## rhombohedral Mg2ScN [R-3m]
DFT (LDA) results
formation energy from the elements: -0.5 eV/atom

## triclinic C8H8O2Te2 [P-1]
DFT-PBEsol results
remark: doubtful: it includes the strain energy of another functional's geometry
formation energy from the elements: -0.1 eV/atom

## tetragonal TiCdMg2 [P4/mmm]
DFT-r2SCAN results
formation energy from the elements: 0.1 eV/atom

## rhombohedral VSb3S8 [R-3m]
r2SCAN+D3(BJ) results
formation energy from the elements: -0.5 eV/atom

## rhombohedral MgHg6Te7 [R3m]
BEEF-vdW results
remark: doubtful: it includes the strain energy of another functional's geometry
formation energy from the elements: -0.1 eV/atom

## monoclinic Zr4PbSiN2 [P2/m]
DFT-r2SCAN results
formation energy from the elements: -1.1 eV/atom

## rhombohedral NaYSSe [R3m]
SevenNet-0 (machine-learned potential) results
formation energy from the elements: -1.8 eV/atom

## Ag3GaTe4 [I-42m]
DFT-HSE06 results
formation energy from the elements: -0.2 eV/atom

## hexagonal Na2TaVS4 [P-62m]
DFT-PBEsol results
formation energy from the elements: -1.2 eV/atom

## monoclinic TiTe2 [C2/m]
SevenNet-0 (machine-learned potential) results
remark: doubtful: it includes the strain energy of another functional's geometry
formation energy from the elements: -0.7 eV/atom
measured: TiTe2 (P-3m1): formation enthalpy = -50.9 kcal/mol, or -0.736 eV/atom

## Al2IrCrO8 [Cmmm]
DFT-PBEsol results
formation energy from the elements: -2.0 eV/atom

## monoclinic C16H28CuN2O2 [C2/c]
r2SCAN+D3(BJ) results
formation energy from the elements: -0.2 eV/atom

## tetragonal LiGaCl4 [I-4]
PET-MAD-S 1.6 (machine-learned potential) results
formation energy from the elements: -1.6 eV/atom

## monoclinic Ni3Ag2In [C2]
optPBE-vdW results
formation energy from the elements: 0.1 eV/atom

## tetragonal TaGe2 [P4/nmm]
DFT-HSE06 results
formation energy from the elements: -0.2 eV/atom

## hexagonal PtCu15 [P-6m2]
rVV10 results
remark: doubtful: it includes the strain energy of another functional's geometry
formation energy from the elements: 0.0 eV/atom

## monoclinic Ag2N2C2SO [Pm]
r2SCAN+D3(BJ) results
formation energy from the elements: 0.0 eV/atom

## tetragonal TiTaGe [P4/nmm]
PET-OMat-S (machine-learned potential) results
formation energy from the elements: -0.4 eV/atom

## hexagonal WGe2 [P6222]
DFT (LDA) results
remark: doubtful: it includes the strain energy of another functional's geometry
formation energy from the elements: 0.1 eV/atom

## tetragonal NaAlSe2 [I-42d]
DFT-HSE06 results
formation energy from the elements: -1.2 eV/atom

## PdAg6Au2In3 [P3m1]
DFT-PBEsol results
formation energy from the elements: -0.1 eV/atom

## monoclinic La2C2P4ClF [Pm]
DFT-PBEsol results
formation energy from the elements: -0.8 eV/atom

## monoclinic RhGeS [P21/c]
SCAN results
formation energy from the elements: -0.6 eV/atom

## trigonal Ba3As2S8 [P-3m1]
DFT-PBEsol results
formation energy from the elements: -1.1 eV/atom

## Ta3VO8 [I-42m]
DFT-PBEsol results
formation energy from the elements: -2.5 eV/atom

## orthorhombic HfTe5 [Cmcm]
DFT (LDA) results
remark: doubtful: it includes the strain energy of another functional's geometry
formation energy from the elements: -0.4 eV/atom

## orthorhombic BaPb5ZrO8 [Immm]
MACE-MPA-0 (machine-learned potential) results
formation energy from the elements: -1.8 eV/atom

## hexagonal VNi3Si2 [P-6m2]
MACE-MPA-0 (machine-learned potential) results
formation energy from the elements: -0.3 eV/atom

## trigonal W5AlN6 [P3m1]
DFT-PBEsol results
remark: doubtful: two programs disagree under PBEsol
formation energy from the elements: -0.4 eV/atom

## monoclinic CaZn2S3 [C2/m]
PET-OMat-S (machine-learned potential) results
formation energy from the elements: -1.0 eV/atom

## cubic TaRuPt4 [F-43m]
DFT-PBEsol results
formation energy from the elements: 0.0 eV/atom

## orthorhombic TaWNiAl5 [Pmm2]
DFT (LDA) results
remark: doubtful: it includes the strain energy of another functional's geometry
formation energy from the elements: -0.2 eV/atom